First-principles data

Crystal, Case, Theory, Remark, Isotropic ⁶⁷Zn hyperfine coupling [MHz], Principal ⁶⁷Zn hyperfine value (smallest in size) [MHz], Principal ⁶⁷Zn hyperfine value (middle in size) [MHz], Principal ⁶⁷Zn hyperfine value (largest in size) [MHz]
amorphous InGaZnO4 (cooled at 3 K/ps), "Zn atom (neighbours O at 1.92, 1.94 and 1.95 Å; nearest metal Ga at 2.89 Å; 1.7 Å from the defect) at an O vacancy (charge +1; the missing O was bonded to 2 Ga and 1 Zn; nearest metals Ga at 1.6 Å, Zn at 1.7 Å, Ga at 2.1 Å, Zn at 3.6 Å and Zn at 3.6 Å)", HSE06 on r2SCAN geometries, not checked against measurements; a learned potential made the glass; the isotropic part lacks core polarization; this form is never the stable one in HSE06, 130, 121, 123, 147